{"formula": "Mo5RuAgAl", "sg": "Pmm2", "case": "Si_Al, 1 in 4", "xc": "PET-MAD-S 1.6 (machine-learned potential)", "substitution energy [eV]": -0.12}
{"formula": "L12 Ni3Fe", "sg": "Pm-3m", "case": "Al_Fe, 1 in 8", "xc": "SevenNet-0 (machine-learned potential)", "substitution energy [eV]": -1.31}